DFT results

When HfMoN2 (space group P-6m2) (on the lattice of HfZrN2) is calculated with SCAN (remark: doubtful), the Fermi velocity averaged over the Fermi surface is 3.275 10⁵ m/s. We ran PBEsol on RuPt$_{2}$Ni (space group P4/mmm, #123) (ε_[110] = -2.4%, uniaxial) (remark: doubtful) and found that its Fermi velocity averaged over the Fermi surface is 2.800 10⁵ m/s. We ran PBE on α-nickel(II) sulfide (ε_[1$\bar{1}$00] = -1%, uniaxial) (remark: doubtful) and found that its Fermi velocity averaged over the Fermi surface is 3.472 10⁵ m/s. When LiInTe2 (space group R-3m) is calculated with PBE, the Fermi velocity averaged over the Fermi surface is 3.726 10⁵ m/s. When rock-salt silver(I) fluoride ((001) biaxial strain, ε$_{∥}$ = +2.25%, ε$_{⊥}$ = 0) is calculated with WC, the Fermi velocity averaged over the Fermi surface is 2.046 10⁵ m/s. When TiTaRu$_{2}$ (space group Fm$\bar{3}$m, #225) (pressurized to 6 GPa) is calculated with LDA+SOC, the Fermi velocity averaged over the Fermi surface is 3.341 10⁵ m/s. When AgSnTeSe (space group R3m, #160) is calculated with PBE+D3(BJ), the Fermi velocity averaged over the Fermi surface is 7.972 10⁵ m/s. We ran PBE on ordered Si$_{0.5}$Ge$_{0.5}$ (space group P6$_{3}$/mmc, #194) and found that its Fermi velocity averaged over the Fermi surface is 11.71 10⁵ m/s and its relative energy vs. the I$\bar{4}$m2 polymorph is 31.78 meV/atom. When ZrHg3 (space group Pm-3m) is calculated with PW91 (remark: doubtful), the Fermi velocity averaged over the Fermi surface is 3.664 10⁵ m/s. We ran PBEsol on EuSnN2 (space group P3m1) (+1.6% biaxial strain in the (0001) plane, other dimensions held) and found that its Fermi velocity averaged over the Fermi surface is 0.867 10⁵ m/s and its maximum atom-resolved spin moment is 6.454 Bohr magnetons. We ran r²SCAN+D3(BJ) on selenium (space group Pm$\bar{3}$m, #221) (ε$_{biax}$ = +3.6% in the (001) plane) (remark: doubtful) and found that its Fermi velocity averaged over the Fermi surface is 15.03 10⁵ m/s and its total energy per atom referenced to zero strain is 25.97 meV/atom. We ran LDA on TaNbP2 (space group Pmm2) (remark: doubtful) and found that its Fermi velocity averaged over the Fermi surface is 3.275 10⁵ m/s.